crystal	space group	system	method	remark	result
indium aluminum phosphide InAlP2	P-4m2	Ar at an interstitial site (Ar_i)	G₀W₀@r²SCAN + r²SCAN relaxation energies	the carriers may be the host's own; a lower state may be missing; not converged with the cell's size; not checked against measurements	(2+/0) CTL above the VBM 0.56 eV
rutile TiO2	P42/mnm	Al on Ti's site next to interstitial H, charge -1, spin 1/2, about C1 symmetry, nucleus: O with 3 Ti at 1.88 to 2.03 Å, 2.03 Å from the atom with the most spin	DFT-HSE06	-	PAW-sphere p spin population of the atom -0.007 electrons
gallium phosphide GaP	-	substitutional Nb on the Ga site (NbGa), spin magnetic moments of 1 and 2 μB in charge states +1 and 0, respectively	DFT-r2SCAN	this method missed its lab check	(+/0) CTL above the VBM 0.31 eV; (+/0) CTL below the CBM 1.54 eV
regular Si-Si bond with 2 added F in the interfacial region of Si4O5N2 on Si(001)	-	depth in a-Si4O5N2 = 0.1 Å, relative to interface 2	DFT-r2SCAN	one site in one model; shallow levels aren't counted	stable charge q for EV ≤ EF ≤ EC of Si 0.00 e
Si dangling bond with three C back-bonds where N replaces the Si, near an Al2O3/4H-SiC(0001) interface	-	at a depth of 0.9 Å in 4H-SiC, measured from interface 1 between its Si face (0001) and Al2O3	HISS	one site in one model; not checked against measurements	passivation reaction energy (negative if exothermic) exchanging atoms with N2 molecules and Si (Fermi level at mid-gap of 4H-SiC) 3.33 eV
cadmium telluride CdTe	-	Te vacancy (VTe), charge 0, atom: Cd with 1 Cd at 2.82 Å and 3 Te at 2.99 to 3.14 Å, 2.0 Å from the defect	DFT-r2SCAN	the vacancy's electrons may be shared out unevenly	ground-state q_Bader(Cd) 0.36 e; Cd Bader charge variation ΔQ with respect to the perfect lattice -0.24 e
oxygen vacancy (V_O) close to the interface between amorphous La2O3 and amorphous SiO2	-	3.3 Å from interface 2 in a-SiO2, coordinated by 2 Si	DFT-r2SCAN	one site in one model; shallow levels aren't counted; a nearby site is lower; a lower state of another sort isn't counted	equilibrium charge state for EF = E_VBM of a-La2O3 2 e; equilibrium charge state at EF = EC in a-La2O3 0.00 e
gaseous W(CO)4(NMe3)	-	name: tetracarbonyl(trimethylamine)tungsten	G0W0@ωB97X-D3(BJ)//ωB97X-D3(BJ)	not checked against measurements	binding energy of occupied level 1 counted down from the HOMO, degenerate levels counted once 7.2 eV; binding energy of occupied level 2 counted down from the HOMO, degenerate levels counted once 7.5 eV; binding energy of occupied level 3 counted down from the HOMO, degenerate levels counted once 11.4 eV; binding energy of occupied level 4 counted down from the HOMO, degenerate levels counted once 13.1 eV; binding energy of occupied level 5 counted down from the HOMO, degenerate levels counted once 13.6 eV; binding energy of occupied level 6 counted down from the HOMO, degenerate levels counted once 14.0 eV
aluminum nitride AlN	-	Ca-vacancy pair (CaAl–VN), spin magnetic moments of 0 and 1 μB in charge states +2 and +1, respectively	DFT-r2SCAN	such values missed their lab check	PL band width W(0 K) for electron capture by the +2 state 0.55 eV
Ni2Si	Pnma	dissolved Al, rich limits set by the pure elements or spontaneous vacancies, ignoring other compounds	PBEsol on r²SCAN geometries	not checked against measurements	equilibrium Ea for interstitial diffusion from the ground-state site, Ni-rich 6.08 eV; equilibrium Ea for interstitial diffusion from the ground-state site, Si-rich 4.46 eV
two-step rhodium thermal ALD on a Rh(211) substrate with a Rh(hfacac)(CO)2–O3 pulse sequence	-	doses: 10 Pa for 2 s then 100 Pa for 10 s, with 5 s purges, hfac: hexafluoroacetylacetonate	a mean-field microkinetic model on RPBE//rev-vdW-DF2 (worse than guessing on published processes)	this model missed its lab check; every site acts as a step edge in the model; the precursor already loosens a ligand as it lands; the model has no sink for the precursor's carbon, so any that stays limits growth; crowding rests on a rough rule; saturation is unsure, as dense layers rebuild the surface; no growth of Rh, with solid RhO2 favoured; that may be false, as this functional puts deposition too far uphill	net Rh gain per ALD cycle at a substrate temperature of 200 °C 0.00 atoms/nm²; net Rh gain per ALD cycle at a substrate temperature of 300 °C 0.00 atoms/nm²
diffusion of the pair of substitutional P and a vacancy on Si sites along the coincidence interface of tetragonal WSi2(110) with Ti-terminated TiN(111)	-	surface cell ratio 4:9, misorientation 0.2°, ε1 = 1.2% and ε2 = 0.4% in TiN	DFT-r2SCAN	this method missed its lab check; an idealized interface	defect segregation energy, E_seg, from the WSi2 bulk to the boundary (negative for attraction) -1.26 eV
amorphous In-Ga-Zn-O (In:Ga:Zn = 2:1:1)	-	O atom (bonded to 2 In and 2 Zn; 3.28 Å from the defect) at an O vacancy (charge +2; the missing O was bonded to 3 In and 1 Zn; nearest metals In at 2.2 Å, In at 2.4 Å, In at 2.4 Å, Zn at 2.9 Å and Ga at 3.5 Å)	DFT-r2SCAN	not checked against measurements; a learned potential made the glass; includes a lasting rearrangement of the glass; without the cell's charged background, about 0.2 eV higher per unit of positive charge; with the core hole its sign may differ	O 1s XPS binding energy shift (initial-state approximation) referenced to the mean of all O sites in the defect-free film -0.27 eV; O 1s BE shift (initial state only, same atom, defective minus pristine) 0.19 eV
Ru(0001) with 1 ML of H in fcc sites	-	Si atom (bonded to 3 O and C) of intact adsorbed (3-aminopropyl)triethoxysilane, 0.63 nm⁻² coverage	r²SCAN on r²SCAN+rVV10 geometries	at best metastable, as a reacted form is lower; the hole is probably overscreened in this small cell	net Bader charge of the core-ionized silicon atom, core-hole charge included 2.94 e; adsorbate Bader electron gain in the core-hole state (overstates charge transfer) 0.21
substitutional Ga at the Si site 5.0 Å below the Si/Ti-terminated TiSi(210) surface	-	lattice parameters b < c < a	RPBE on rescaled rev-vdW-DF2 geometries	the same calculation in rev-vdW-DF2 missed its lab check on pure metals	energy change on replacing one silicon atom with gallium drawn from gaseous GaH3 less 3/2 H2, the removed atom going to solid silicon -0.51 eV
uncovered β-Ga2O3 (010) surface	-	ordered monolayer of the carboxylic acid C19H38O2 (R-COOH → RCOO* + H*, R = octadecyl, H* on a surface anion), 2.91 molecules per square nanometre, with 2 in the computational cell	r²SCAN+rVV10 on rev-vdW-DF2 geometries	not checked against measurements; the uncoated surface has a lower, rebuilt form	monolayer formation energy per molecule from the uncoated substrate and the vapor (negative values favorable) -4.25 eV
cubic BAs	F-43m	substitutional Pb on the B site (PbB)	DFT-HSE06	a less sure level; may be too deep; spin-orbit coupling matters here, and is left out; this method missed its lab check	(+/0) CTL above the VBM 1.65 eV; (+/0) CTL below the CBM 0.18 eV
CuAu-type InGaAs2	-	substitutional Re on the Ga site (ReGa), spin magnetic moments of 1 and 0 μB in charge states +1 and 0, respectively	DFT-r2SCAN	one charge would lose its carrier to a band; this method missed its lab check	(+/0) CTL above the VBM 0.30 eV; (+/0) CTL below the CBM -0.01 eV
a-HfO2 with OH coverage of 6.7 nm⁻²	-	Cl atom (bonded to Si; accepting 2 H bonds from O) of intact adsorbed SiH3Cl, 0.84 nm⁻² coverage	r²SCAN ΔSCF on r²SCAN+rVV10 geometries	its lab check passed, but had no case like this; one small patch, and a learned potential made the glass; at best metastable, as a reacted form is lower	Cl 2p3/2 binding energy (referenced to the vacuum level of the adsorbate-free surface, calibrated to one measured line) 202.75 eV
A-La2O3	-	substitutional N on the O site (NO), spin magnetic moments of 1 and 0 μB in charge states 0 and -1, respectively	HISS	such values missed their lab check	vertical optical emission energy, conduction band to defect, charge 0 before capture 1.94 eV; vertical photoionization energy for electron emission from charge state -1 3.78 eV
amorphous In-Ga-Zn oxide (In:Ga:Zn = 1:3:6)	-	Zn atom (bonded to 5 O; to 4 O without the defect; 2.40 Å from the defect) at interstitial H (charge -1; as a hydroxyl; nearest metals Zn at 2.4 Å, In at 2.6 Å, Ga at 2.6 Å, Ga at 2.6 Å and Zn at 2.7 Å)	DFT-r2SCAN	such values missed their lab check; a learned potential made the glass; metals trap two of the electrons, and in HSE06 such forms are almost never as stable as charge +1	⁶⁷Zn quadrupolar coupling constant C_Q -36.8 MHz; ηQ 0.28
Si	-	Au-B pair (AuSi–BSi), lowest-energy configuration for each charge state	DFT-r2SCAN	-	relaxation volume at charge +1, Fermi level at the top of the valence band -14.7 Å^3; relaxation volume for q = +1, EF at the CBM -17.5 Å^3; change in formation energy per unit tensile biaxial strain in the (001) plane for charge state +1 with the Fermi level at the valence band maximum 112 meV/%; lowest slope of formation energy vs. tensile strain among defect orientations, uniaxial stress along [110], charge +1, Fermi level at the valence band maximum 19 meV/%; upper limit over orientations of the formation energy vs. tensile strain slope, uniaxial stress along [110], charge +1, Fermi energy at the valence band edge 86 meV/%
GaN:Mg,Ta (8.33 and 4.17 cat%, respectively), layered hexagonal structure with the layers fixed flat	-	fully relaxed Ga42Mg4Ta2N48 supercell, one special quasi-random structure	DFT-PBEsol	the same calculation in HSE06 missed its lab check	calculated electronic band gap (counting any defect levels) 1.36 eV
Sb on Ni's site in amorphous Ni55W45	-	mean over sites	PBEsol on r²SCAN geometries	the same calculation in r2SCAN missed its lab check; a learned potential made the glass; only 2 sites gave a value; sites were chosen for an easy hop of the host's atom	excess activation energy of vacancy-mediated hopping over Ni's own (hop barrier difference less vacancy binding) -0.62 eV
Ta(CH3)3Cl2···CH3OH precursor complex on the gas-phase protolysis pathway to Ta(CH3O)(CH3)2Cl2 + CH4	-	spin singlet	PBE0-D3(BJ)//ωB97X-D3(BJ)	not checked against measurements	enthalpy minus the summed enthalpies of the isolated reactants, all at 298 K -25.4 kJ/mol
the aqueous cleavage of the Zr-O bond of Zr(OH)3-OZr(OH)3 (a cluster model of ZrO2) by acid hydrolysis with H3O⁺	-	4 further explicit waters, etchant at 1 mol/L, hydrolysis	LC-ωPBE-D3(BJ)/SMD//B3LYP-D4	this method missed its lab check; the change with temperature is unreliable; the metal has fewer neighbors than in many solids, so may react far more easily than its film; the metal may hold too few waters; ωB97M-V's barriers on metals are below measured ones; forms with a further bridge, which can be much lower, were left out	base-10 logarithm of the per-bond Eyring rate in s⁻¹ at 80 °C and an etchant concentration of 1 mol L⁻¹ 4.9; base-10 logarithm of the per-bond Eyring rate in s⁻¹ at 160 °C and an etchant concentration of 1 mol L⁻¹ 6.3
amorphous ternary oxide containing gallium and zinc in a mole ratio of 2 to 1	-	O atom (bonded to 3 Ga and 1 Zn; 2.88 Å from the defect) at interstitial H (charge +1; as a hydroxyl; nearest metals Ga at 2.4 Å, Ga at 2.4 Å, Ga at 2.6 Å, Ga at 2.9 Å and Ga at 2.9 Å)	LAK on r²SCAN geometries	such values missed their lab check; a learned potential made the glass; includes a lasting rearrangement of the glass	¹⁷O quadrupole coupling C_Q (eQV_zz/h) -2.94 MHz
zircon (ZrSiO4)	-	La-vacancy pair (LaZr–VO), charge -2, spin 1/2, about Cs symmetry, nucleus: La with 7 O at 2.33 to 2.60 Å, part of the defect, 3.49 Å from the atom with the most spin	PBEsol on HSE06 geometries	-	spin density integrated over the atom's Voronoi cell 0.124 electrons
low-density a-InGaZnO4 (ρ = 4.75 g/cm³)	-	Ga atom (bonded to 4 O; 3.62 Å from the defect) at an O vacancy (charge +2; the missing O was bonded to 3 In and 1 Ga; nearest metals In at 2.0 Å, In at 2.2 Å, Ga at 2.4 Å, In at 2.8 Å and Zn at 3.6 Å)	DFT-r2SCAN	not checked against measurements; a learned potential made the glass; includes a lasting rearrangement of the glass; without the cell's charged background, about 0.2 eV higher per unit of positive charge; with the core hole its sign may differ	Ga 1s XPS binding energy shift (initial-state approximation) referenced to the mean of all Ga sites in the defect-free film -0.32 eV; Ga 1s BE shift (initial state only, same atom, defective minus pristine) 0.38 eV
Al2SbAs	P-4m2	C at an interstitial site (C_i), alloy with ordered site occupancies	r²SCAN+rVV10 with HSE06 band edges	a lower state may be missing	highest stable defect charge state 1 e; lowest stable charge state -1 e
third transition state in the aqueous cleavage of the Ge-O bond of Ge(OH)2F-OSiH3 (a cluster model of SiGe's oxide) by OH⁻	-	3 further explicit waters, etchant at 1 mol/L, associative path; at this point: 2 H transfers	ωB97M-V/SMD//B3LYP-D4	-	WBI(Ge–O_leaving) 0.68; net atomic charge of the germanium centre from intrinsic atomic orbitals 1.76 e; charge of the departing O atom in the intrinsic atomic orbital basis -0.99 e
RuAl	Pm-3m	Ir migration by the vacancy mechanism, on Al's site, paired with a vacancy of Al	PBEsol on r²SCAN geometries	not checked against measurements; an upper bound; activation energies built on it missed their lab check	migration barrier in all three dimensions 4.05 eV; energy of the highest solute–vacancy exchange transition state above the lowest-energy solute–vacancy pair 2.22 eV